Simulation summary

Q: What does r²SCAN give for polar orthorhombic (Pca21) HfO2 with La on 6.25% of the cation sites and Ta on 6.25% of the cation sites ((001) film at -2% biaxial strain, one quasi-random Hf28La2Ta2O64 cell, uniform polarization reversal with oxygen crossing the cation planes, through Pbcm) (remark: the same calculation in r2SCAN+rVV10 missed its lab check; real films switch at far lower fields)?
A: The theoretical intrinsic coercivity from the steepest slope of the polarization-reversal path, forward is 18.1 MV/cm and the intrinsic Ec from the steepest slope of the path (backward) is 16.3 MV/cm.

Q: What does r2SCAN+rVV10 give for polar orthorhombic (Pca21) HfO₂ with Pr on 6.25% of the cation sites and compensating vacancies on 1.56% of the O sites (zero stress, one Hf₃₀Pr₂O₆₃ SQS supercell, coherent switching, oxygen moving across the cation planes, Pbcm pathway) (remark: this method missed its lab check; real films switch at far lower fields)?
A: The theoretical intrinsic coercivity from the steepest slope of the polarization-reversal path, forward is 18.2 MV/cm and the intrinsic Ec from the steepest slope of the path (backward) is 17.6 MV/cm.

Task: estimate the r2SCAN+rVV10 result for 6.25 cat% Al-doped polar orthorhombic ZrO₂ (Pca21) with charge-compensating vacancies on 1.56% of the oxygen sites and dopants sequentially filling neighboring cation layers perpendicular to the c axis (unclamped Zr₃₀Al₂O₆₃ supercell, homogeneous polarization inversion via centrosymmetric Pbcm, O shifting across the cation planes) (remark: this method missed its lab check; real films switch at far lower fields).
Answer: theoretical intrinsic coercivity from the steepest slope of the polarization-reversal path, forward 10.2 MV/cm and intrinsic Ec from the steepest slope of the path (backward) 10.2 MV/cm

Task: estimate the r2SCAN+rVV10 result for wurtzite ZnO co-doped with Li (16.7% of cation sites) and In (16.7% of cation sites) (stress-free, single Zn₃₂Li₈In₈O₄₈ special quasirandom structure, collective polarization reversal through the hexagonal-BN-like intermediate) (remark: this method missed its lab check; real films switch at far lower fields).
Answer: theoretical intrinsic coercivity from the steepest slope of the polarization-reversal path, forward 7.5 MV/cm and intrinsic Ec from the steepest slope of the path (backward) 6.5 MV/cm

Q: What does r2SCAN+rVV10 give for polar orthorhombic (Pca21) Hf₀.₅Zr₀.₅O₂ with Tb on 6.25% of the cation sites and compensating vacancies on 1.56% of the O sites (zero stress, single Hf₁₅Zr₁₅Tb₂O₆₃ SQS, homogeneous polarization switching via the tetragonal phase) (remark: this method missed its lab check; real films switch at far lower fields)?
A: The theoretical intrinsic coercivity from the steepest slope of the polarization-reversal path, forward is 10.8 MV/cm and the intrinsic Ec from the steepest slope of the path (backward) is 8.1 MV/cm.

Task: estimate the r2SCAN+rVV10 result for polar orthorhombic (Pca21) ZrO₂ with La on 3.12% of the cation sites and H on 1.56% of the anion sites (zero stress, single Zr₃₁LaO₆₃H SQS, homogeneous polarization switching via the tetragonal phase) (remark: this method missed its lab check; real films switch at far lower fields).
Answer: theoretical intrinsic coercivity from the steepest slope of the polarization-reversal path, forward 10.1 MV/cm and intrinsic Ec from the steepest slope of the path (backward) 9.2 MV/cm

Task: estimate the r2SCAN+rVV10 result for polar orthorhombic (Pca21) HfO₂ with Sc on 12.5% of the cation sites and compensating vacancies on 3.12% of the O sites (uniform switching with polar-spacer interchange, (111) film, ε_biax = +2%, one quasirandom Hf₂₈Sc₄O₆₂ cell) (remark: this method missed its lab check; real films switch at far lower fields).
Answer: theoretical intrinsic coercivity from the steepest slope of the polarization-reversal path, forward 8.5 MV/cm and intrinsic Ec from the steepest slope of the path (backward) 9.3 MV/cm

Q: What does r²SCAN give for polar orthorhombic (Pca21) HfO2 with Al on 6.25% of the cation sites, Gd on 6.25% of the cation sites and compensating vacancies on 3.12% of the O sites (stress-free, one quasi-random Hf28Al2Gd2O62 cell, uniform polarization reversal with the polar and spacer layers swapping roles) (remark: the same calculation in r2SCAN+rVV10 missed its lab check; the polar phase is strongly distorted; real films switch at far lower fields)?
A: The theoretical intrinsic coercivity from the steepest slope of the polarization-reversal path, forward is 9.2 MV/cm and the intrinsic Ec from the steepest slope of the path (backward) is 4.1 MV/cm.

Task: estimate the LDA result for wurtzite ZnO doped with 8.33% Cd on the cation sites ((0001) layer under equibiaxial strain of +1%, one Zn₄₄Cd₄O₄₈ special quasi-random cell, domain-wall-free polarity inversion through the h-BN-like layered structure) (remark: the same calculation in r2SCAN+rVV10 missed its lab check; real films switch at far lower fields).
Answer: theoretical intrinsic coercivity from the steepest slope of the polarization-reversal path, forward 24.9 MV/cm and intrinsic Ec from the steepest slope of the path (backward) 24.9 MV/cm

Task: estimate the PBEsol result for polar orthorhombic (Pca21) Hf₀.₅Zr₀.₅O₂ with Sr on 3.12% of the cation sites and compensating vacancies on 1.56% of the O sites (uniform switching with polar-spacer interchange, (111) film, ε_biax = +3%, one quasirandom Zr₁₆Hf₁₅SrO₆₃ cell) (remark: the same calculation in r2SCAN+rVV10 missed its lab check; real films switch at far lower fields).
Answer: theoretical intrinsic coercivity from the steepest slope of the polarization-reversal path, forward 10.9 MV/cm and intrinsic Ec from the steepest slope of the path (backward) 10.4 MV/cm

Task: estimate the r2SCAN+rVV10 result for wurtzite AlN co-doped with Ca (8.33% of cation sites) and Ti (8.33% of cation sites) ((0001) layer under equibiaxial strain of -1%, one Al₄₀Ca₄Ti₄N₄₈ special quasi-random cell, domain-wall-free polarity inversion through the h-BN-like layered structure) (remark: this method missed its lab check; real films switch at far lower fields).
Answer: theoretical intrinsic coercivity from the steepest slope of the polarization-reversal path, forward 36.9 MV/cm and intrinsic Ec from the steepest slope of the path (backward) 35.8 MV/cm

Q: What does r2SCAN+rVV10 give for polar orthorhombic (Pca21) Hf₀.₂₅Zr₀.₇₅O₂ with Ga on 6.25% of the cation sites and compensating vacancies on 1.56% of the O sites (zero stress, one Zr₂₃Hf₇Ga₂O₆₃ SQS supercell, coherent switching, oxygen moving across the cation planes, Pbcm pathway) (remark: this method missed its lab check; real films switch at far lower fields)?
A: The theoretical intrinsic coercivity from the steepest slope of the polarization-reversal path, forward is 15.4 MV/cm and the intrinsic Ec from the steepest slope of the path (backward) is 13.5 MV/cm.

Task: estimate the r²SCAN result for N,H-codoped polar orthorhombic ZrO₂ (Pca2_1) with N on 3.12% and H on 3.12% of the anion sites (Zr₃₂O₆₀N₂H₂ simulation cell under stress-free conditions, homogeneous 180° switching with the roles of the ferroelectric and spacer layers reversed) (remark: the same calculation in r2SCAN+rVV10 missed its lab check; real films switch at far lower fields).
Answer: theoretical intrinsic coercivity from the steepest slope of the polarization-reversal path, forward 9.6 MV/cm and intrinsic Ec from the steepest slope of the path (backward) 4.5 MV/cm

Q: What does LDA give for wurtzite Al₀.₇₅Sc₀.₂₅N with oxygen substituted on 6.25% of anion sites and a compensating cation-vacancy concentration of 2.08% of cation sites ((0001) layer under equibiaxial strain of +3%, one Al₃₅Sc₁₂N₄₅O₃ special quasi-random cell, domain-wall-free polarity inversion through the h-BN-like layered structure) (remark: the same calculation in r2SCAN+rVV10 missed its lab check; real films switch at far lower fields)?
A: The theoretical intrinsic coercivity from the steepest slope of the polarization-reversal path, forward is 10.3 MV/cm and the intrinsic Ec from the steepest slope of the path (backward) is 9.0 MV/cm.

Q: What does PBEsol give for cation-deficient wurtzite Zn₀.₆₇Mg₀.₃₃O with 4.17% of cation sites vacant to compensate Sc on 8.33% of cation sites (stress-free, single Zn₂₆Mg₁₆Sc₄O₄₈ special quasirandom structure, collective polarization reversal through the hexagonal-BN-like intermediate) (remark: the same calculation in r2SCAN+rVV10 missed its lab check; real films switch at far lower fields)?
A: The theoretical intrinsic coercivity from the steepest slope of the polarization-reversal path, forward is 3.0 MV/cm and the intrinsic Ec from the steepest slope of the path (backward) is 2.7 MV/cm.

Q: What does PBEsol give for wurtzite AlN co-doped with Zn (16.7% of cation sites) and Si (16.7% of cation sites) ((0001) layer under equibiaxial strain of -1%, one Al₃₂Zn₈Si₈N₄₈ special quasi-random cell, domain-wall-free polarity inversion through the h-BN-like layered structure) (remark: the same calculation in r2SCAN+rVV10 missed its lab check; real films switch at far lower fields)?
A: The theoretical intrinsic coercivity from the steepest slope of the polarization-reversal path, forward is 43.7 MV/cm and the intrinsic Ec from the steepest slope of the path (backward) is 44.7 MV/cm.

Q: What does PBEsol give for polar orthorhombic (Pca21) HfO₂ with Y on 6.25% of the cation sites and compensating vacancies on 1.56% of the O sites (uniform switching with polar-spacer interchange, (001) film, ε_biax = -2%, one quasirandom Hf₃₀Y₂O₆₃ cell) (remark: the same calculation in r2SCAN+rVV10 missed its lab check; real films switch at far lower fields)?
A: The theoretical intrinsic coercivity from the steepest slope of the polarization-reversal path, forward is 13.8 MV/cm and the intrinsic Ec from the steepest slope of the path (backward) is 10.5 MV/cm.

Task: estimate the r2SCAN+rVV10 result for polar orthorhombic (Pca21) Hf0.5Zr0.5O2 with Al on 6.25% of the cation sites, Ti on 3.12% of the cation sites and compensating vacancies on 1.56% of the O sites (stress-free, one quasi-random Zr15Hf14Al2TiO63 cell, uniform polarization reversal through the tetragonal structure) (remark: this method missed its lab check; the tetragonal structure is distorted; real films switch at far lower fields).
Answer: theoretical intrinsic coercivity from the steepest slope of the polarization-reversal path, forward 10.0 MV/cm and intrinsic Ec from the steepest slope of the path (backward) 6.0 MV/cm

Task: estimate the LDA result for Hf₀.₅Zr₀.₅O₂ (Pca2₁) doped with Ce at 12.5% of the cation sublattice (uniform switching with polar-spacer interchange, (001) film, ε_biax = 0%, one quasirandom Hf₁₄Zr₁₄Ce₄O₆₄ cell) (remark: the same calculation in r2SCAN+rVV10 missed its lab check; real films switch at far lower fields).
Answer: theoretical intrinsic coercivity from the steepest slope of the polarization-reversal path, forward 9.1 MV/cm and intrinsic Ec from the steepest slope of the path (backward) 7.7 MV/cm

Task: estimate the PBEsol result for Hf₀.₂₅Zr₀.₇₅O₂ (Pca2₁) doped with Ge at 3.12% of the cation sublattice (unstressed, a single quasi-random Zr₂₄Hf₇GeO₆₄ supercell, uniform P reversal in which polar and spacer layers trade places) (remark: the same calculation in r2SCAN+rVV10 missed its lab check; another path to the same state is lower; real films switch at far lower fields).
Answer: theoretical intrinsic coercivity from the steepest slope of the polarization-reversal path, forward 14.0 MV/cm and intrinsic Ec from the steepest slope of the path (backward) 14.3 MV/cm

Task: estimate the LDA result for polar orthorhombic (Pca21) ZrO2 with La on 6.25% of the cation sites and W on 3.12% of the cation sites (stress-free, one quasi-random Zr29La2WO64 cell, uniform polarization reversal with oxygen crossing the cation planes, through Pbcm) (remark: the same calculation in r2SCAN+rVV10 missed its lab check; real films switch at far lower fields).
Answer: theoretical intrinsic coercivity from the steepest slope of the polarization-reversal path, forward 14.6 MV/cm and intrinsic Ec from the steepest slope of the path (backward) 14.6 MV/cm

Q: What does PBEsol give for wurtzite AlN co-doped with Zn (16.7% of cation sites) and Zr (16.7% of cation sites) ((0001) layer under equibiaxial strain of 0%, one Al₃₂Zn₈Zr₈N₄₈ special quasi-random cell, domain-wall-free polarity inversion through the h-BN-like layered structure) (remark: the same calculation in r2SCAN+rVV10 missed its lab check; real films switch at far lower fields)?
A: The theoretical intrinsic coercivity from the steepest slope of the polarization-reversal path, forward is 24.6 MV/cm and the intrinsic Ec from the steepest slope of the path (backward) is 24.4 MV/cm.

Task: estimate the r2SCAN+rVV10 result for polar orthorhombic (Pca21) ZrO₂ with Mg on 6.25% of the cation sites and Mo on 6.25% of the cation sites (zero stress, single Zr₂₈Mg₂Mo₂O₆₄ SQS, homogeneous polarization switching via the tetragonal phase) (remark: this method missed its lab check; real films switch at far lower fields).
Answer: theoretical intrinsic coercivity from the steepest slope of the polarization-reversal path, forward 6.8 MV/cm and intrinsic Ec from the steepest slope of the path (backward) 6.7 MV/cm

Task: estimate the PBEsol result for polar orthorhombic (Pca21) Hf₀.₂₅Zr₀.₇₅O₂ with Sc on 12.5% of the cation sites and compensating vacancies on 3.12% of the O sites (unstressed, a single quasi-random Zr₂₁Hf₇Sc₄O₆₂ supercell, uniform P reversal in which polar and spacer layers trade places) (remark: the same calculation in r2SCAN+rVV10 missed its lab check; real films switch at far lower fields).
Answer: theoretical intrinsic coercivity from the steepest slope of the polarization-reversal path, forward 8.0 MV/cm and intrinsic Ec from the steepest slope of the path (backward) 3.6 MV/cm